First-principles data

We ran r2SCAN meta-GGA on a Hg dopant on a B site (HgB) in tetragonal CuBS2 (No. 122) (1 out of 10) and found that its cell length a is 5.026 Å, its c is 9.327 Å, its average nearest-neighbor distance at the 4-coordinate dopant site is 2.430 Å and its per-atom volume change ΔV/V0 is 4.764 %. We ran HSE06 hybrid DFT on tetragonal Y2In3Al3N8 (No. 81) and found that its cell length a is 4.832 Å and its c is 9.553 Å. When AuTlSb (Pna21) is calculated with r2SCAN meta-GGA, the cell length a is 6.654 Å, the b is 14.63 Å and the c is 6.610 Å. We ran r2SCAN+D3(BJ) on monoclinic Sn3GeSSe7 (No. 8) and found that its cell length a is 13.94 Å, its b is 3.751 Å and its c is 12.98 Å. When tetragonal TaWMo14 (No. 123) is calculated with r2SCAN meta-GGA, the cell length a is 6.318 Å and the c is 6.319 Å. When orthorhombic Nb2NiSi2 (No. 71) is calculated with r2SCAN meta-GGA, the cell length a is 3.627 Å, the b is 5.039 Å and the c is 7.734 Å. We ran r2SCAN meta-GGA on a Mn dopant on a Co site (MnCo) in tetragonal HfCo2Al5 (No. 139) (1 out of 8) and found that its cell length a is 3.962 Å, its c is 14.58 Å, its average nearest-neighbor distance at the 12-coordinate dopant site is 2.623 Å and its per-atom volume change ΔV/V0 is 1.348 %. We ran r2SCAN meta-GGA on tetragonal NbCu2Zn3 (No. 123) and found that its cell length a is 2.862 Å, its c is 9.932 Å, its ρ is 8.492 g/cm3, its average nearest-neighbor distance ⟨dNN⟩ is 2.568 Å and its minimum interatomic distance is 2.517 Å. We ran r2SCAN meta-GGA on a Si dopant on a Ga site (SiGa) in cubic Co7Ga (No. 225) (1 out of 4) and found that its cell length a is 7.078 Å, its average nearest-neighbor distance at the 12-coordinate dopant site is 2.467 Å and its per-atom volume change ΔV/V0 is -0.920 %. We ran DFT (PBEsol) on LaAg4Zn8 (C2/m) and found that its cell length a is 10.50 Å, its b is 8.999 Å and its c is 5.407 Å. We ran r2SCAN meta-GGA on a Mo dopant on a Sc site (MoSc) in tetragonal ScZrN2 (No. 123) (1 out of 8) and found that its cell length a is 3.206 Å, its c is 4.515 Å, its average nearest-neighbor distance at the 6-coordinate dopant site is 2.310 Å and its per-atom volume change ΔV/V0 is -0.779 %. We ran r2SCAN meta-GGA on a Si dopant on a Ga site (SiGa) (next to 1 P and 3 Sb) in monoclinic InGa4P2Sb3 (No. 8) (1 out of 12) and found that its cell length a is 7.193 Å, its b is 21.23 Å, its c is 4.228 Å, its average nearest-neighbor distance at the 4-coordinate dopant site is 2.527 Å and its per-atom volume change ΔV/V0 is -0.182 %. When Sc3ZnN (R-3c) is calculated with r2SCAN meta-GGA, the cell length a is 6.179 Å, the c is 15.18 Å, the ρ is 4.253 g/cm3, the average nearest-neighbor distance ⟨dNN⟩ is 2.325 Å and the minimum interatomic distance is 2.205 Å. When a Ga dopant on a Si site (GaSi) in hexagonal Ta2Co3Si (No. 194) (1 out of 6) is calculated with r2SCAN meta-GGA, the cell length a is 4.810 Å, the c is 7.522 Å, the average nearest-neighbor distance at the 6-coordinate dopant site is 2.407 Å and the per-atom volume change ΔV/V0 is 0.567 %. When a Pb dopant on an In site (PbIn) in orthorhombic InAl7As8 (No. 25) (1 out of 4) is calculated with r2SCAN meta-GGA, the cell length a is 4.053 Å, the b is 8.129 Å, the c is 11.49 Å, the average nearest-neighbor distance at the 4-coordinate dopant site is 2.747 Å and the per-atom volume change ΔV/V0 is 0.646 %. When Au substituting for Pt in PtCu6 (R-3m) (1 in 4) is calculated with r2SCAN meta-GGA, the cell length a is 4.094 Å, the c is 17.66 Å, the average nearest-neighbor distance at the 8-coordinate dopant site is 2.562 Å and the per-atom volume change ΔV/V0 is 0.653 %. We ran r2SCAN meta-GGA on a Fe dopant on a Pt site (FePt) (site 1 of 5) in tetragonal Pt12AuSb3 (No. 123) (1 out of 24) and found that its cell length a is 4.020 Å, its c is 16.27 Å, its average nearest-neighbor distance at the 12-coordinate dopant site is 2.816 Å and its per-atom volume change ΔV/V0 is -0.297 %. When L12 NbCo3 is calculated with r2SCAN meta-GGA, the cell length a is 3.602 Å, the ρ is 9.584 g/cm3, the average nearest-neighbor distance ⟨dNN⟩ is 2.547 Å and the average distance d_avg from Co to the 12 nearest atoms is 2.547 Å. When monoclinic AlSc2InN4 (No. 10) is calculated with r2SCAN meta-GGA, the cell length a is 5.382 Å, the b is 3.169 Å, the c is 5.487 Å, the ρ is 5.418 g/cm3, the average nearest-neighbor distance ⟨dNN⟩ is 2.185 Å and the average distance d_avg from In to the 6 nearest atoms is 2.260 Å. When tetragonal ZnGa2S4 (No. 111) is calculated with HSE06 hybrid DFT, the cell length a is 5.202 Å and the c is 5.431 Å. We ran r2SCAN meta-GGA on monoclinic LaSi (No. 11) and found that its cell length a is 4.595 Å, its b is 3.988 Å, its c is 6.097 Å, its ρ is 5.357 g/cm3, its average nearest-neighbor distance ⟨dNN⟩ is 2.831 Å and its average distance d_avg from Si to the 2 nearest atoms is 2.512 Å. Measurements on LaSi (orthorhombic, Pnma) find a density of 5.386 g/cm³ (X-ray density). We ran r2SCAN meta-GGA on a Ni dopant on a Si site (NiSi) (next to 2 Si and 6 Zr) in monoclinic ZrSi2 (No. 15) (1 out of 20) and found that its cell length a is 3.694 Å, its b is 14.79 Å, its c is 3.673 Å, its average nearest-neighbor distance at the 8-coordinate dopant site is 2.667 Å and its per-atom volume change ΔV/V0 is -0.178 %. We ran DFT (PBEsol) on tetragonal BaZrO3 (No. 140) and found that its cell length a is 5.897 Å and its c is 8.380 Å. We ran r2SCAN+D3(BJ) on triclinic MgC5P2H16O9Cl2 (No. 2) and found that its cell length a is 7.298 Å, its b is 8.261 Å and its c is 11.71 Å.